Computed values

C7H3KN2O6 (C2/c); r²SCAN+rVV10 and r²SCAN; centre of the most intense infrared absorption band 1337 cm^-1; IR intensity of the most intense mode 1079 km/mol; total IR intensity 4971 km/mol; largest ω$_{LO}$ among the polar modes 3220 cm^-1
double perovskite NaNd$_{2}$IrO$_{6}$; r²SCAN and HSE06; centre of the most intense infrared absorption band 411 cm^-1; IR intensity of the most intense mode 1054 km/mol; total IR intensity 8153 km/mol; largest ω$_{LO}$ among the polar modes 704 cm^-1
TaN (tantalum nitride) (I4$_{1}$md); r2SCAN; centre of the most intense infrared absorption band 528 cm^-1; IR intensity of the most intense mode 740 km/mol; total IR intensity 989 km/mol; largest ω$_{LO}$ among the polar modes 579 cm^-1
LaAg$_{2}$InF$_{8}$ (P2/m); r2SCAN; centre of the most intense infrared absorption band 270 cm^-1; IR intensity of the most intense mode 575 km/mol; total IR intensity 2812 km/mol; largest ω$_{LO}$ among the polar modes 434 cm^-1
LaGa3(BO3)4 (R32); r2SCAN; centre of the most intense infrared absorption band 1204 cm^-1; IR intensity of the most intense mode 5423 km/mol; total IR intensity 17886 km/mol; largest ω$_{LO}$ among the polar modes 1446 cm^-1
LiCa$_{3}$SbO$_{6}$ (R-3c); r2SCAN; centre of the most intense infrared absorption band 240 cm^-1; IR intensity of the most intense mode 1501 km/mol; total IR intensity 7331 km/mol; largest ω$_{LO}$ among the polar modes 728 cm^-1
C$_{12}$H$_{6}$KN$_{4}$O$_{2}$S (P2$_{1}$/m); r²SCAN+rVV10 and HSE06; centre of the most intense infrared absorption band 1124 cm^-1; IR intensity of the most intense mode 1380 km/mol; total IR intensity 4451 km/mol; largest ω$_{LO}$ among the polar modes 3204 cm^-1
BaErCuS$_{3}$ (Cmcm); r2SCAN; centre of the most intense infrared absorption band 184 cm^-1; IR intensity of the most intense mode 696 km/mol; total IR intensity 2007 km/mol; largest ω$_{LO}$ among the polar modes 315 cm^-1